Calculated properties

[mBEEF] Zr2N2Te (space group P-3m1, trigonal): calculated band gap = 0.00 eV